trigonal Sr4Rh2HfO9 in P321, #150 by HSE -> calculated least direct gap 3.91 eV, calculated band gap with spin-orbit coupling 3.84 eV, calculated least direct gap with spin-orbit coupling 3.84 eV